Simulation summary

(101) surface of α-cristobalite SiO₂ with a single-silanol density of 4.9 nm⁻², C atom (in C12H14Hf; bonded to H, 2 C and Hf; one of 8 alike) of the adsorbed product of the step O-Hf(MeCp)2(OMe)* + H → O-Hf(MeCp)2* + MeOH (earlier: Hf(MeCp)2Me(OMe) binds at O-H and loses Me as CH4), coverage 0.61 per nm² by r²SCAN+rVV10 (remark: the product may have lower forms) => C–H bond length 1.08 Å, bond length d(C-C) 1.42 Å, C–Hf bond length 2.47 Å, z − z(top heavy atom of the adsorbate-free surface) 3.3 Å
fluorinated monoclinic HfO₂(-111) surface (18.3 F/nm²), C atom (bonded to H, O and 2 C) of intact adsorbed iPrOH, coverage 0.76 per nm² by r²SCAN+rVV10 (remark: the surface is metastable, as it has a lower form; a bond of the surface opens) => C–H bond length 1.09 Å, C–O bond length 1.49 Å, bond length d(C-C) 1.51 Å, z − z(top heavy atom of the adsorbate-free surface) 1.3 Å
(0001) surface of β-Si₃N₄ with NH₂ and NH coverages of 6.0 and 6.0 nm⁻², C atom (in C7H13HfN2; bonded to H, 2 C and Hf; one of 5 alike) of the adsorbed product of the step N-Hf(C5H5)(NMe2)2* + NH3 → N-Hf(C5H5)(NH2)(NMe2)* + HNMe2 (earlier: HfCp(NMe2)3 binds at N-H and loses NMe2 as HNMe2), coverage 0.67 per nm² by r²SCAN+rVV10 (remark: the product may have lower forms) => C–H bond length 1.08 Å, minimum C–C bond length 1.41 Å, max. C-C bond distance 1.42 Å, C–Hf bond length 2.53 Å, z − z(top heavy atom of the adsorbate-free surface) 4.1 Å
O-precovered Ru(0001) (0.25 ML, hcp sites, 2×2), C atom (bonded to H and 2 C; one of 4 alike) of intact adsorbed benzotriazole, coverage 0.99 per nm² by r²SCAN+rVV10 => C–H bond length 1.08 Å, minimum C–C bond length 1.38 Å, max. C-C bond distance 1.39 Å, z − z(top heavy atom of the adsorbate-free surface) 2.7 Å
Si(100)-(2×1), with one Cl on each dimer atom, C atom (in C4H8O; bonded to H, O and C, and to Si of the surface) of reacted butanal (inserted into a surface Si-Si bond), coverage 0.85 per nm² by r²SCAN+rVV10 (remark: other products may be lower) => C–H bond length 1.10 Å, C–O bond length 1.44 Å, bond length d(C-C) 1.51 Å, adsorbate–surface C–Si bond length 1.89 Å, z − z(top heavy atom of the adsorbate-free surface) -0.5 Å
Al₂O₃ (amorphous, 7.2 surface OH per nm²), C atom (bonded to 3 H and N; one of 2 alike) of intact adsorbed HNMe2, coverage 0.90 per nm² by r²SCAN+rVV10 (remark: one small patch, and a learned potential made the glass; the surface is metastable, as it has a lower form) => C–H bond length 1.09 Å, C–N bond length 1.48 Å, z − z(top heavy atom of the adsorbate-free surface) 0.5 Å
gaseous benzotriazole, C atom (bonded to H and 2 C; C-C 1.38 to 1.39 Å), isolated molecule by r²SCAN+rVV10 => C–H bond length 1.08 Å
pristine NiAl (110) facet, C atom (bonded to 3 H and C; one of 3 alike) of intact adsorbed tBuNH2, coverage 1.08 per nm² by r²SCAN+rVV10 => C–H bond length 1.09 Å, bond length d(C-C) 1.52 Å, z − z(top heavy atom of the adsorbate-free surface) 3.4 Å
bare Mo(110) slab, C atom (in C2H6N; bonded to 3 H and N; one of 4 alike) of reacted Sn(NMe2)4 (split into C4H12N2Sn (on Mo) and 2 × C2H6N (on Mo)), coverage 0.89 per nm² by r²SCAN+rVV10 (remark: other products may be lower) => C–H bond length 1.10 Å, C–N bond length 1.47 Å, z − z(top heavy atom of the adsorbate-free surface) 2.8 Å
InGaZnO₄ (amorphous, 6.9 surface OH per nm²), C atom (bonded to 2 H, C and Al; one of 3 alike) of intact adsorbed AlEt3, coverage 0.86 per nm² by r²SCAN+rVV10 (remark: one small patch, and a learned potential made the glass; the surface is metastable, as it has a lower form; at best metastable, as a reacted form is lower) => C–H bond length 1.10 Å, bond length d(C-C) 1.54 Å, C–Al bond length 1.99 Å, z − z(top heavy atom of the adsorbate-free surface) 1.5 Å
bare W(110) slab, C atom (bonded to H and 2 C, and to 2 W of the surface; one of 2 alike) of intact adsorbed thiophene, coverage 0.88 per nm² by r²SCAN+rVV10 (remark: at best metastable, as a reacted form is lower) => C–H bond length 1.08 Å, minimum C–C bond length 1.47 Å, max. C-C bond distance 1.48 Å, min. C-W bond length (to surface) 2.40 Å, d_max(C–W) to the surface 2.50 Å, z − z(top heavy atom of the adsorbate-free surface) 2.1 Å
gaseous trimethoxo(pentamethylcyclopentadienyl)titanium (Ti(C5Me5)(OMe)3), C atom (bonded to 3 H and O; one of 3 alike), isolated molecule by r²SCAN+rVV10 => C–H bond length 1.10 Å, C–O bond length 1.40 Å
bare Co(0001) slab, C atom (in C6H5S; bonded to H and 2 C, and to Co of the surface; C-C 1.43 to 1.44 Å, C-surface Co 2.32 Å; one of 2 alike) of reacted PhSH (split into C6H5S (on Co) and H (on Co)), coverage 1.19 per nm² by r²SCAN+rVV10 (remark: other products may be lower) => C–H bond length 1.09 Å, z − z(top heavy atom of the adsorbate-free surface) 2.0 Å
pristine RuAl (110) facet, C atom (bonded to 2 H, C and S) of intact adsorbed BuSH, coverage 1.00 per nm² by r²SCAN+rVV10 (remark: at best metastable, as a reacted form is lower) => C–H bond length 1.09 Å, bond length d(C-C) 1.52 Å, C–S bond length 1.85 Å, z − z(top heavy atom of the adsorbate-free surface) 3.1 Å
bare Ir(111) slab, C atom (bonded to 3 H and S) of intact adsorbed MeSH, coverage 0.98 per nm² by r²SCAN+rVV10 => C–H bond length 1.09 Å, C–S bond length 1.81 Å, z − z(top heavy atom of the adsorbate-free surface) 3.2 Å
pristine bixbyite-type Y₂O₃(111), C atom (in C2H3O2; bonded to 3 H and C) of reacted acetic acid (split into C2H3O2 (on Y) and H (on O)), coverage 0.52 per nm² by r²SCAN+rVV10 (remark: other products may be lower) => C–H bond length 1.09 Å, bond length d(C-C) 1.50 Å, z − z(top heavy atom of the adsorbate-free surface) 2.8 Å